We ran ωB97M-V//ωB97X-D3(BJ) on gaseous Cu(acac)(thf) (name: (acetylacetonato)(tetrahydrofuran)copper) (remark: the ion is at best metastable) and found that its Cu 4s share of the extra electron's orbital in the fragmented anion is 78 %, its share of the extra electron's orbital in the fragmented anion that lies outside the free atoms' occupied shells is 14 % and its root-mean-square radius of the extra electron's orbital in the fragmented anion is 2.3 Å.